WRu2 (I41/amd) by r2SCAN => net spin moment 0.0 Bohr magnetons per atom
BiInO2 (P63/mmc, hexagonal), neutral vacant In site (Va_In) by r2SCAN+rVV10 => change in net spin moment caused by a single vacancy 0.00 Bohr magnetons
Y2Cu3 (Cmce, orthorhombic) by r2SCAN => calculated energy gap 0.0 eV
Sm2TmSi2 (P4/mbm), interstitial C by r2SCAN (remark: 4f moments left out) => Eb of one added C atom 0.71 eV, relaxation volume Ω_rel of an interstitial carbon atom 7.2 Å^3, total magnetic moment of the cell with one extra C atom relative to the pristine cell -0.74 Bohr magnetons
Ga2MoO6 (P42/mnm, tetragonal), start: r²SCAN by G0W0 from r2SCAN => lowest direct Eg^QP (G0W0 from r2SCAN) 2.11 eV, energy of the minimum direct gap above Eg in r²SCAN-based G₀W₀ 0.00 eV
Cd4Te2SeS (I-4, tetragonal) by r2SCAN+rVV10 => G-modulus 14 GPa, elastic modulus 40 GPa
Ca2Pt7ZnP3 (I-4m2, tetragonal), neutral vacant Zn site (Va_Zn), zinc chemical potential at its upper limit by r2SCAN => defect formation enthalpy ΔHf 2.2 eV
Sc2Ni6Si (C2/m) by r2SCAN => heat of formation -0.5 eV atom⁻¹
ZnInAsTe (R3m) by r2SCANh => calculated min. direct gap 1.08 eV, calculated SOC-corrected band gap 0.88 eV, ρ 5.59 g/cm^3, energy relative to competing phases 12 meV per atom
tau-boride Co20Al3B6 by r2SCAN => heat of formation -0.2 eV atom⁻¹
La4NiMnTi2O12 (P-1) by r2SCAN+U => maximum atomic magnetic moment μ_max 4.15 Bohr magnetons, net magnetization 0.00 T, energy of the lowest non-ferromagnetic order relative to the ferromagnetic state -4 meV per magnetic atom
TiMn2Ga5 (I4/mmm) by r2SCAN => energy cost of the most favourable interchange of two atoms of different species 0.79 eV
MnIn7V8O32 (P-1, triclinic) by HSE06 => calculated energy gap 3.0 eV
Ba2Mg2Al15(01-12) surface (R-3m, rhombohedral) by r2SCAN => electron work function 3.6 eV
KZnPO4 (Pna21, orthorhombic) by r2SCAN+rVV10 => heat of formation -2.3 eV atom⁻¹
Tb2NiMnO6 (P21/c) by r2SCAN+U (remark: 4f levels left out) => calculated min. direct gap 2.34 eV
ordered Sr0.2Ca0.8O(31-2) surface (C2/m, monoclinic) by the study of adsorption in HSE06 (starting from r2SCAN's structures) => adsorption energy E_ads of F at the HSE06 level 0.96 eV
defect chalcopyrite HgIn2Te4 by the study of doping limits (r2SCAN+rVV10, against HSE06's band edges) => EC − EF at the n-type doping limit 0.03 eV, EF − EV at the p-type doping limit 0.35 eV
Ti3W13 (Pm-3m, cubic) by r2SCAN => V/N 16 Å³ per atom
CrSn15Te16 (Im-3m, cubic) by r2SCAN+rVV10 => G-modulus 29 GPa, elastic modulus 72 GPa
BaGaBi2 (Cccm, orthorhombic) by r2SCAN+rVV10 => net spin moment 0.0 Bohr magnetons per atom
Mg3Pd2Ga9(100) surface (Immm, orthorhombic) by r2SCAN+rVV10 => surface energy γ 1.1 J/m2
Ba2CuO3 (Immm) by r2SCAN => elongation of the Wulff polyhedron 1.02, Wulff shape flatness 1.184, area fraction of the dominant facet family in the Wulff shape 52 %, mean specific surface energy of the Wulff polyhedron 0.53 J/m2, formation energy of a 5 nm nanoparticle -2.106 eV atom⁻¹, equilibrium morphology sphericity 0.83
hcp Y(20-23) surface by r2SCAN => electron work function 3.0 eV [observed: Y (hcp, P63/mmc): work function 3.1 eV (polycrystal)]